{"formula": "Zr3O3N2(0 1 0) surface", "sg": "No. 2", "xc": "PBEsol", "surface energy [J/m^2]": 1.22}
{"formula": "Sc3In3Se4S2(0 0 1) surface", "sg": "No. 63", "xc": "r2SCAN+rVV10", "remark": "may be polar", "surface energy [J/m^2]": 0.67}
{"formula": "calcium hafnate(1 0 1) surface", "sg": "No. 105", "xc": "r²SCAN", "surface energy [J/m^2]": 1.44}
{"formula": "MgSb2(0 0 1) surface", "sg": "No. 71", "xc": "r2SCAN+rVV10", "surface energy [J/m^2]": 0.48}
{"formula": "PbY2O5(0 3 1) surface", "sg": "No. 62", "xc": "r²SCAN", "surface energy [J/m^2]": 0.78}
{"formula": "cesium trichlorostannate(0 0 1) surface", "sg": "No. 62", "xc": "r2SCAN+rVV10", "surface energy [J/m^2]": 0.14}
{"formula": "AcNi2As2(1 0 5) surface", "sg": "No. 139", "case": "NSP calculation", "xc": "r²SCAN", "surface energy [J/m^2]": 0.85}
{"formula": "Lu2CuAl3(12-32) surface", "sg": "No. 166", "xc": "r²SCAN", "surface energy [J/m^2]": 1.58}
{"formula": "Sr3SbBr3(1 0 0) surface", "sg": "No. 51", "xc": "r²SCAN", "surface energy [J/m^2]": 0.25}
{"formula": "Sr8Ti7SiO24(10-14) surface", "sg": "No. 148", "xc": "r²SCAN", "remark": "may be polar", "surface energy [J/m^2]": 1.41}
{"formula": "Os2AsP3(0 0 1) surface", "sg": "No. 6", "xc": "r2SCAN+rVV10", "surface energy [J/m^2]": 2.04}
{"formula": "CsLa3SnTe3(1 0 2) surface", "sg": "No. 11", "xc": "r2SCAN+rVV10", "surface energy [J/m^2]": 0.54}
{"formula": "CsSrRu2Rh2As4(0 0 1) surface", "sg": "No. 115", "xc": "r²SCAN", "surface energy [J/m^2]": 0.33}
{"formula": "ZnAu2O4(1 1 3) surface", "sg": "No. 70", "xc": "r²SCAN", "surface energy [J/m^2]": 0.80}
{"formula": "La4NiN2(0 1 2) surface", "sg": "No. 63", "xc": "r²SCAN", "surface energy [J/m^2]": 0.65}
{"formula": "magnesium antimonate(11-21) surface", "sg": "No. 150", "xc": "r2SCAN+rVV10", "remark": "may be polar", "surface energy [J/m^2]": 1.65}
{"formula": "Cr3Si-type Mo3Sn(2 1 0) surface", "xc": "PBEsol", "surface energy [J/m^2]": 2.49}
{"formula": "In2P3N7(0 1 0) surface", "sg": "No. 15", "xc": "r²SCAN", "remark": "perhaps lowered by a distortion", "surface energy [J/m^2]": 1.28}
{"formula": "YInP2(01-11) surface", "sg": "No. 156", "xc": "r2SCAN+rVV10", "surface energy [J/m^2]": 0.83}
{"formula": "Mn2CrTaO6", "sg": "R32", "case": "(0001) surface", "xc": "r2SCAN+U", "remark": "may be polar", "surface energy [J/m^2]": 1.74}
{"formula": "Pt2CuB(1 0 2) surface", "sg": "No. 62", "xc": "r²SCAN", "surface energy [J/m^2]": 1.42}
{"formula": "Mg2SiO4", "sg": "Fd-3m", "case": "(110) surface", "xc": "r2SCAN+rVV10", "surface energy [J/m^2]": 2.16}
{"formula": "Ca8Mn15SiBP15(2 2 -1) surface", "sg": "No. 1", "xc": "r²SCAN", "surface energy [J/m^2]": 0.70}
{"formula": "lead pyroarsenate(0 2 1) surface", "sg": "No. 5", "xc": "r²SCAN", "surface energy [J/m^2]": 0.37}
{"formula": "Hf2Zn2GeSi(5 1 -2) surface", "sg": "No. 12", "xc": "r²SCAN", "surface energy [J/m^2]": 1.36}
{"formula": "CsCuZrSe2S(0 1 0) surface", "sg": "No. 63", "xc": "r²SCAN", "surface energy [J/m^2]": 0.27}
{"formula": "Ca2MgN2(0 2 1) surface", "sg": "No. 36", "xc": "r²SCAN", "remark": "may be polar", "surface energy [J/m^2]": 1.27}
{"formula": "B2SO6", "sg": "I4/m", "case": "(110) surface", "xc": "r2SCAN+rVV10", "surface energy [J/m^2]": 0.24}
{"formula": "Sc3ZnC(1 1 0) surface", "sg": "No. 221", "xc": "r²SCAN", "surface energy [J/m^2]": 1.46}
{"formula": "Ti2FeCo(1 1 1) surface", "sg": "No. 225", "xc": "r²SCAN", "surface energy [J/m^2]": 2.65}
{"formula": "CaTa2O4", "sg": "Cmcm", "case": "(111) surface", "xc": "r²SCAN", "surface energy [J/m^2]": 0.59}
{"formula": "KCuZrSe3(0 0 1) surface", "sg": "No. 63", "xc": "r²SCAN", "surface energy [J/m^2]": 0.40}